Calculated properties

## TaW2B6 (space group R-3m)
r²SCAN+rVV10 results
formation energy per atom: -0.29 eV/atom

## SrZnPtO4 (space group P2/m)
MACE-MPA-0 (machine-learned potential) results
formation energy per atom: -1.61 eV/atom

## V6Mo3MnCr2 (space group Cmmm)
vdW-DF2 results
formation energy per atom: -0.11 eV/atom

## ordered ScClI1.5Br0.5 (space group P1)
LDA results
formation energy per atom: -1.93 eV/atom